{"formula": "CuGaS2", "sg": "Pmn2_1, No. 31", "case": "Br at the S position (Br_{S}) (next to 1 Cu and 3 Ga), 1 out of 16", "xc": "LDA", "remark": "doubtful", "density of states N(E) averaged over approximately E_F ± 0.4 eV [states/eV per atom]": 0.139}
{"formula": "Zr4Ge3Sn", "sg": "P3m1, No. 156", "case": "at a (0001) biaxial strain of +2.4%, indices referred to the ordered structure's axes", "xc": "r²SCAN", "density of states N(E) averaged over approximately E_F ± 0.4 eV [states/eV per atom]": 0.662}